Simulation summary

With DFT-LDA, we obtain for polar orthorhombic (Pca21) Hf₀.₅Zr₀.₅O₂ with Y on 6.25% of the cation sites and compensating vacancies on 1.56% of the O sites ((111) film at -3% biaxial strain, one quasi-random Hf15Zr15Y2O63 cell) (remark: not checked against measurements) a unit-cell edge length a of 5.132 Å, a lattice parameter b of 4.968 Å and a c-axis lattice constant of 5.015 Å. With CCSD(T) with measured sublimation enthalpies and rev-vdW-DF2's formation energy of the solid, we obtain for the reaction NbBr5(g) + 2 SiCl4(g) + 13/2 H2(g) → NbSi2(s) + 5 HBr(g) + 8 HCl(g) a ΔH_298K for the reaction of 6.75 eV. Calculations on an In atom (neighbours O at 2.00, 2.09, 2.19, 2.22 and 2.25 Å; nearest metal Zn at 3.02 Å; 3.99 Å from the defect) at interstitial H (charge 0; as H on metal; nearest metals Zn at 1.8 Å, Zn at 1.8 Å, Zn at 2.1 Å, Zn at 2.4 Å and Ga at 3.0 Å) in amorphous In-Ga-Zn oxide (In:Ga:Zn = 1:3:6) with HSE06 on r2SCAN geometries (remark: a learned potential made the glass; the structure isn't a minimum in HSE06; this method's Ga and In couplings were 30 to 70% too small in two measured radicals; the isotropic part lacks core polarization; this form is never the stable one in HSE06) yield a Fermi contact term for ¹¹⁵In of -41.5 MHz, a principal ¹¹⁵In hyperfine coupling constant of least magnitude of -40.0 MHz, an intermediate-magnitude principal value of the ¹¹⁵In hyperfine tensor of -42.0 MHz and a ¹¹⁵In hyperfine coupling tensor principal component (largest in magnitude) of -42.3 MHz. With ωB97X-D3(BJ), we obtain for gaseous AlBr3(CO)⁺ (doublet, cation of: tribromo(carbonyl)aluminium) a highest Hirshfeld spin population among the bromine atoms of 0.50 and a carbonyl ligand Hirshfeld spin population of 0.00. Calculations on polar orthorhombic (Pca21) Hf₀.₅Zr₀.₅O₂ with Er on 6.25% of the cation sites and compensating vacancies on 1.56% of the O sites ((001) film at 0% biaxial strain, one quasi-random Hf15Zr15Er2O63 cell, single domain, axis 1 the long one and 3 along the polarization as counted from fluorite) with GGA-PBEsol (remark: not checked against measurements) yield a stiffness matrix element C11 of 361 GPa, a stiffness matrix element C22 of 372 GPa, a stiffness matrix element C33 of 368 GPa, a stiffness matrix element C23 of 126 GPa, a stiffness matrix element C13 of 117 GPa and a stiffness matrix element C12 of 147 GPa. With HSE06 ΔSCF on r2SCAN geometries, we obtain for an O atom (neighbours Ga at 1.86 Å (which has 4 O), Zn at 1.93 Å (4 O), In at 2.08 Å (4 O); 2.6 Å from the defect) at interstitial H (charge -1; as H on metal; nearest metals Zn at 1.7 Å, In at 1.9 Å, Ga at 2.9 Å, Zn at 3.4 Å and Zn at 3.5 Å) in non-crystalline In–Ga–Zn oxide with [In]:[Ga]:[Zn] = 1:1:2 (remark: not checked against measurements; a learned potential made the glass; usually not the lowest form at this charge; without the cell's charged background, about 0.2 eV higher per unit of positive charge) an O 1s core-level shift (CLS) from the mean O binding energy in the pristine film of -0.01 eV. With rev-vdW-DF2, we obtain for NCCN adsorbed on the Mo(321) surface (remark: this method missed its lab check) a ΔE_form with NH₃, CH₄ and H₂ gases as the energy reference of 2.03 eV. With PBE0-D3(BJ)//ωB97X-D3(BJ), we obtain for the gas-phase dissociative ionization e⁻ + ZnMeCl → ZnMe + Cl⁺ + 2 e⁻ (remark: not checked against measurements) a thermochemical threshold Eth(0 K) of 17.59 eV.